[r²SCAN] Mg2ZrGa (P4/mmm, #123): ρλ along the worst axis = 20.4 ×10⁻¹⁶ Ω m²
[r²SCAN] Dy3Os (Pnma, #62): plasma frequency = 2.07 eV, root-mean-square Fermi velocity = 2.61 ×10⁵ m/s, product of resistivity and mean free path = 32.5 ×10⁻¹⁶ Ω m², lowest Drude plasma frequency = 2.03 eV, largest principal value of ωp = 2.11 eV, best-axis ρλ = 30.5 ×10⁻¹⁶ Ω m²
[r2SCAN+U+rVV10] Cs3Cu2MnBr8 (P-3m1, #164): plasma frequency = 0.59 eV, root-mean-square Fermi velocity = 1.19 ×10⁵ m/s, product of resistivity and mean free path = 181 ×10⁻¹⁶ Ω m², lowest Drude plasma frequency = 0.06 eV, largest principal value of ωp = 0.73 eV, best-axis ρλ = 122 ×10⁻¹⁶ Ω m²
[r2SCAN+rVV10] LaBi2Cu2O4Te2 (I4/mmm, #139): Vzz at the O nucleus = 7.81 ×10²¹ V/m², oxygen electric field gradient (EFG) asymmetry parameter = 0.83, absolute value of eQV_zz/h at the oxygen nucleus = 4.84 MHz, highest nuclear quadrupole resonance frequency of oxygen = 1.31 MHz, Vzz at the Te nucleus = -9.61 ×10²¹ V/m², tellurium electric field gradient (EFG) asymmetry parameter = 0.00
[r²SCAN] Bi2CdHfO6 (R3, #146): Vzz at the Cd nucleus = 7.92 ×10²¹ V/m², cadmium electric field gradient (EFG) asymmetry parameter = 0.00, Vzz at the Hf nucleus = 13.2 ×10²¹ V/m², hafnium electric field gradient (EFG) asymmetry parameter = 0.00, absolute value of eQV_zz/h at the hafnium nucleus = 1078 MHz, highest nuclear quadrupole resonance frequency of hafnium = 231 MHz
[r²SCAN] Ca2MgAu6 (P-3m1, #164): G = 11.7 GPa, elastic modulus = 33.6 GPa, Poisson ratio (ν) = 0.43, volumetric mass density = 11.5 g/cc, incompressibility K = 83.3 GPa, elastic anisotropy (universal index) = 0.55
[r2SCAN+rVV10] RbLiOsBr6 (P312, #149): ab-plane effective electron mass = 7.2 m_0
[r2SCAN+rVV10] C4H12AlN (P21/c, #14): average Bader volume of N = 12.4 Å3, average Bader volume of H = 8.5 Å3, average Bader volume of Al = 5.5 Å3, average Bader volume of C = 8.9 Å3
[r2SCAN + spin-orbit coupling] scheelite-type silver pertechnetate: r²SCAN bandgap including SOC = 1.67 eV
[r2SCAN+U+rVV10] Na3Li3CrBr8 (C2/m, #12): V/N = 24.0 Å3/atom
[r2SCAN+rVV10] K3NpV2Se6 (C2/m, #12): net magnetization = 0.67 μ_B/atom
[r²SCAN] Pd4CuSb (C2/m), 121Sb Mössbauer spectrum: δ(Sb) relative to InSb = 1.40 mm/s, e²qQ for Sb = -2.20 mm/s, Vzz at the Sb nucleus = 5.03 ×10²¹ V/m², antimony electric field gradient (EFG) asymmetry parameter = 0.13
[r²SCAN] RuCuAl (Cmmm, #65): width of the hyperbolic region = 0.00 eV, interband ε2 averaged over 800–2500 nm = 31
[r²SCAN] Fe5Pt (Cmmm, #65): density of states at the Fermi level = 0.46 per eV per atom
[r²SCAN] AgAu4ZnAl2 (R-3m, #166): wavelength of the reflectance dip = 490 nm, dip reflectance = 69 %
[r²SCAN] YTa2Ru3 (P4/mmm, #123): bulk modulus = 186 GPa
[r²SCAN] Ti5NbIn6 (Immm, #71): V/N = 19.2 Å3/atom
[r²SCAN] NaLiYb2F8 (Cmcm, #63): bandgap pressure coefficient αP = -1.2 meV/GPa, computed band gap volume deformation potential = 0.11 eV, computed direct-gap volume deformation potential aV = 0.01 eV, d(log moment)/d(log volume) = 0.00, incompressibility K = 88.6 GPa
[r²SCAN] Sr2NiGa7 (P-4m2, #115): absorption cross section per unit volume of a small sphere in water from 400 to 700 nm = 14 μm²/μm³, absorption cross section per unit volume of a small sphere in water from 700 to 1350 nm = 6.0 μm²/μm³
[r2SCAN+U] MgVSi2O6 (C2/c, #15): bulk modulus = 132 GPa
[r2SCAN+U] BaFe(BO3)2 (P-1, #2): net magnetization = 0.00 μ_B/atom
[r2SCAN+rVV10] Cs5NaCl6 (C2/m): average Bader volume of Cs = 39.2 Å3, average Bader volume of Na = 10.9 Å3, average Bader volume of Cl = 39.2 Å3
[r²SCAN] Pr2RhNpO8 (P-1, #2): V/N = 14.7 Å3/atom
[r²SCAN] Sc4HfRh5 (P4/mmm): plasma frequency = 4.40 eV, root-mean-square Fermi velocity = 4.90 ×10⁵ m/s, product of resistivity and mean free path = 13.6 ×10⁻¹⁶ Ω m², lowest Drude plasma frequency = 4.28 eV, largest principal value of ωp = 4.46 eV, best-axis ρλ = 13.0 ×10⁻¹⁶ Ω m²